Calculated properties

| crystal | space group | system | method | remark | specific surface energy [J m-2] |
|---|---|---|---|---|---|
| BiSO | I4/mmm | (100) surface, 3.9 Å film | DFT (PBEsol) | - | 0.41 |
| BeZnS2 | Cm | (010) surface, 7.2 Å film | PET-OMat-S (machine-learned potential) | - | 0.44 |
| tetragonal CaGa2Al2 | P4/nmm | (100) surface plane, film thickness 6.4 Å | r2SCAN meta-GGA | - | 0.88 |
| tetragonal Fe2Ni3Cu | P4/mmm | (110) surface plane, film thickness 7.0 Å | EAM (force field) | - | 1.70 |
| orthorhombic MgPdGa | Pnma | (100) surface plane, film thickness 5.8 Å | HSE06 hybrid DFT | doubtful: it includes the strain energy of another functional's geometry | 1.08 |
| tetragonal Mg3La4Y | P4/mmm | (110) surface plane, film thickness 5.4 Å | vdW-DF-cx | doubtful: it includes the strain energy of another functional's geometry | 1.03 |
| tetragonal Rh5Cu | P4/mmm | (110) surface plane, film thickness 3.8 Å | r2SCAN meta-GGA | - | 2.53 |
| trigonal W2TiSiC4 | P3m1 | (11-20) surface plane, film thickness 6.4 Å | r²SCAN+SOC | doubtful: it includes the strain energy of another functional's geometry | 1.52 |
| rhombohedral In2Ga2BAs5 | R3m | (11-20) surface plane, film thickness 4.0 Å | DFT-LDA | doubtful: it includes the strain energy of another functional's geometry | 0.45 |
| rhombohedral Mg2In3 | R-3m | (10-11) surface plane, film thickness 11.5 Å | HSE06 hybrid DFT | doubtful: it includes the strain energy of another functional's geometry | 0.59 |
| Sr5AgO6 | C2/m | (010) surface, 15.8 Å film | MACE-MPA-0 (machine-learned potential) | - | 1.08 |
| orthorhombic FeCoNi3 | Cmcm | (001) surface plane, film thickness 13.9 Å | DFT-LDA | doubtful: it includes the strain energy of another functional's geometry | 3.24 |
| orthorhombic LaIrIn2 | Cmcm | (001) surface plane, film thickness 16.3 Å | r²SCAN-L | doubtful: it includes the strain energy of another functional's geometry | 1.00 |
| monoclinic Ba3Pd3Cu | C2/m | (001) surface plane, film thickness 14.9 Å | DFT (PBEsol) | - | 0.64 |
| tetragonal MoCr4 | I4/m | (101) surface plane, film thickness 10.6 Å | DFT (PBEsol) | - | 3.62 |
| Be2Zr | P6/mmm | (11-20) surface, 9.5 Å film | HISS | doubtful: it includes the strain energy of another functional's geometry | 2.70 |
| BaPd2Al5 | Immm | (100) surface, 10.4 Å film | r2SCAN meta-GGA | - | 1.17 |
| tetragonal Co6Pd | I4/mmm | (100) surface plane, film thickness 6.3 Å | MEAM (force field) | - | 2.19 |
| orthorhombic Mg2Zn3S5 | Imm2 | (100) surface plane, film thickness 3.9 Å | r²SCAN+D4 | - | 0.58 |
| Ca3Bi2Sb | P63/mcm | (10-10) surface, 21.5 Å film | HSE12 | doubtful: it includes the strain energy of another functional's geometry | 0.62 |
| trigonal PdNi2 | P-3m1 | (10-10) surface plane, film thickness 9.0 Å | EAM (force field) | - | 1.67 |
| monoclinic MnAuO3 | P21/m | (100) surface plane, film thickness 17.8 Å | GAM | not the ground state; doubtful: it includes the strain energy of another functional's geometry | 1.02 |
| tetragonal TiPd8 | I4/mmm | (001) surface plane, film thickness 5.8 Å | BLYP | doubtful: it includes the strain energy of another functional's geometry | 1.15 |
| rhombohedral InSnSb | R3m | (11-20) surface plane, film thickness 8.5 Å | HSE06 hybrid DFT | doubtful: it includes the strain energy of another functional's geometry | 0.35 |